When Al<sub>4</sub>Ge<sub>3</sub>O<sub>12</sub> (C2/c) is calculated with r2SCAN, the volume is 9.9 Å^3/atom.